DFT results

compound	symmetry	functional	result
Rh2Pt9Ag	P4/mmm	DFT-r2SCAN	rhodium electric field gradient (Vzz) -0.08 ×10²¹ V/m²
Fr2YbAgF6	Fm-3m	DFT-r2SCAN	francium electric field gradient (Vzz) 1.01 ×10²¹ V/m²; ηQ(Fr) 0.95; silver electric field gradient (Vzz) -0.20 ×10²¹ V/m²; ηQ(Ag) 0.59; fluorine electric field gradient (Vzz) 3.77 ×10²¹ V/m²; ηQ(F) 0.05
AgIrS2	P21/m	DFT-r2SCAN	iridium electric field gradient (Vzz) 13.8 ×10²¹ V/m²; ηQ(Ir) 0.01; magnitude of CQ(Ir) 273 MHz; highest-frequency Ir NQR line 136 MHz
CsHgRhF6	No. 149	DFT-r2SCAN	mercury electric field gradient (Vzz) 16.3 ×10²¹ V/m²; ηQ(Hg) 0.00
LaCuAuSi2	I-4m2	DFT-r2SCAN	gold electric field gradient (Vzz) -11.6 ×10²¹ V/m²; ηQ(Au) 0.00; magnitude of CQ(Au) 153 MHz; highest-frequency Au NQR line 76.7 MHz
La3IrAs	Cmcm	r²SCAN+rVV10	iridium electric field gradient (Vzz) -9.35 ×10²¹ V/m²; ηQ(Ir) 0.55; magnitude of CQ(Ir) 184 MHz; highest-frequency Ir NQR line 96.8 MHz
PtAu2Sn4	No. 12	DFT-r2SCAN	platinum electric field gradient (Vzz) -5.69 ×10²¹ V/m²; ηQ(Pt) 0.21; gold electric field gradient (Vzz) -10.1 ×10²¹ V/m²; ηQ(Au) 0.18; magnitude of CQ(Au) 133 MHz; highest-frequency Au NQR line 66.9 MHz
HfTaMn2Ir2Al2	No. 115	DFT-r2SCAN	iridium electric field gradient (Vzz) 1.31 ×10²¹ V/m²; ηQ(Ir) 0.56; magnitude of CQ(Ir) 25.8 MHz; highest-frequency Ir NQR line 13.6 MHz
Ba2PtGe	No. 38	DFT-r2SCAN	platinum electric field gradient (Vzz) -41.3 ×10²¹ V/m²; ηQ(Pt) 0.01; ηQ(Ge) 0.91
NiRhPdPt	No. 119	DFT-r2SCAN	palladium electric field gradient (Vzz) 0.72 ×10²¹ V/m²; magnitude of CQ(Pd) 11.5 MHz; highest-frequency Pd NQR line 3.46 MHz; platinum electric field gradient (Vzz) -0.71 ×10²¹ V/m²; ηQ(Pt) 0.00
BaAuAl2Si	No. 107	DFT-r2SCAN	silicon electric field gradient (Vzz) -0.17 ×10²¹ V/m²
Sr2Rh3AuSn4	No. 115	DFT-r2SCAN	gold electric field gradient (Vzz) 13.1 ×10²¹ V/m²; ηQ(Au) 0.00
NiAuGa4	No. 123	DFT-r2SCAN	gold electric field gradient (Vzz) -13.5 ×10²¹ V/m²; ηQ(Au) 0.00
KAuTe	No. 194	r²SCAN+rVV10	gold electric field gradient (Vzz) 38.6 ×10²¹ V/m²; ηQ(Au) 0.00
MgIrB4	No. 55	DFT-r2SCAN	iridium electric field gradient (Vzz) 8.46 ×10²¹ V/m²; ηQ(Ir) 0.35
ScPdAu	No. 63	DFT-r2SCAN	gold electric field gradient (Vzz) -23.2 ×10²¹ V/m²; ηQ(Au) 0.05; magnitude of CQ(Au) 307 MHz; highest-frequency Au NQR line 154 MHz
ZrPtZn	No. 63	DFT-r2SCAN	platinum electric field gradient (Vzz) -12.7 ×10²¹ V/m²; ηQ(Pt) 0.79
TaWIr2	No. 51	DFT-r2SCAN	tantalum electric field gradient (Vzz) -0.83 ×10²¹ V/m²; ηQ(Ta) 0.90; magnitude of CQ(Ta) 63.6 MHz; highest-frequency Ta NQR line 12.4 MHz; ηQ(W) 0.50
NiPt2Au	No. 166	DFT-r2SCAN	platinum electric field gradient (Vzz) 7.94 ×10²¹ V/m²; ηQ(Pt) 0.00
Cs2Rb2HgSb2	No. 166	r²SCAN+rVV10	mercury electric field gradient (Vzz) -64.7 ×10²¹ V/m²; ηQ(Hg) 0.00; magnitude of CQ(Hg) 605 MHz; highest-frequency Hg NQR line 303 MHz
Cu4Au	No. 87	DFT-r2SCAN	gold electric field gradient (Vzz) 2.98 ×10²¹ V/m²; ηQ(Au) 0.00
BaAu2Bi2	I4/mmm	r²SCAN+rVV10	gold electric field gradient (Vzz) -24.5 ×10²¹ V/m²; ηQ(Au) 0.00
Nb3Co8Pt	No. 156	DFT-r2SCAN	platinum electric field gradient (Vzz) 1.25 ×10²¹ V/m²; ηQ(Pt) 0.00
BaMgPtAg	No. 160	DFT-r2SCAN	platinum electric field gradient (Vzz) 14.0 ×10²¹ V/m²; ηQ(Pt) 0.00